{"compound": "Cu₆Al(112̄0) slab", "space_group": "R3̄m", "system": "thickness t = 3.9 Å", "method": "PBEsol", "work function [eV]": 4.58}
{"compound": "CaHfIr(100) slab", "space_group": "P4/nmm", "system": "thickness t = 4.5 Å", "method": "r2SCAN+SOC", "work function [eV]": 2.61}
{"compound": "HfCoSi", "space_group": "Pnma", "system": "(010) surface, 3.8 Å film", "method": "vdW-DF-C09", "work function [eV]": 4.05}
{"compound": "VSn(101) slab", "space_group": "I4/mmm", "system": "thickness t = 12.4 Å", "method": "PBEsol", "work function [eV]": 3.84}
{"compound": "Sb₄STe₅", "system": "neutral Va_Sb (site 3 of 4) in a sheet, supercell of 20 atoms", "method": "PBEsol", "remark": "doubtful", "work function [eV]": 5.22}
{"compound": "ScHf₄Zn₅(110) slab", "space_group": "P4/mmm", "system": "thickness t = 6.9 Å", "method": "HSE06", "work function [eV]": 4.28}
{"compound": "Ag₄Cu₃Al(112̄0) slab", "space_group": "R3m", "system": "thickness t = 5.6 Å", "method": "HSE06", "work function [eV]": 4.09}
{"compound": "NbNi2Al5", "space_group": "I4/mmm", "system": "(100) surface, 7.9 Å film", "method": "HSE06", "work function [eV]": 4.38}